1. (2×1) Si(100) with H on every dimer atom, one each, etch step (*Si)2(*SiH)SiF + HCl(g) → (*Si)(*SiH)SiClF + *SiH (HCl breaking the Si-Si back bond), cell area 1.18 nm²: RPBE//r²SCAN+rVV10 (remark: r2SCAN+rVV10 missed its lab check on barriers) intrinsic activation energy (relative to the adsorbed reactant) 1.57 eV, transition-state energy vs. reactants at infinite separation 1.67 eV, reverse barrier 1.57 eV, overall activation energy, taken as the largest climb from any state to a later one 1.67 eV